CuAgGaAlO4 (space group I-4); vdW-DF; density of states within about 0.4 eV of the Fermi level: 0.611 states/eV per atom